Simulation summary

the Σ9 (110)/(-7-78)[1-10] asymmetric tilt grain boundary in bcc Mo by r2SCAN (remark: not checked against measurements) → work of separation 4.00 J/m^2
the Σ3 (110)/(114)[1-10] asymmetric tilt grain boundary in fcc Cu by PBEsol (remark: not checked against measurements) → work of separation 3.41 J/m^2
Σ5 (001) twist grain boundary in fcc Rh by RPBE (remark: not checked against measurements) → work of separation 3.19 J/m^2
W/W via interface, bcc (110) on both sides, with 3.5 C atoms/nm² at the interface, lower layer first, close-packed rows parallel by PBEsol (remark: the same calculation in r2SCAN missed its lab check; an idealized interface) → smallest work of separation among the possible fracture planes 6.27 J/m^2
the Σ19 (532)[-111] symmetric tilt grain boundary in fcc Ir by RPBE (remark: not checked against measurements) → work of separation 3.72 J/m^2